Simulation summary

BaPt (P63/mmc); r²SCAN+rVV10; net magnetic moment μ: 0.0 μ_B/atom
AgCo2F6 (P1, #1); r²SCAN+U; net magnetic moment μ: 0.1 μ_B/atom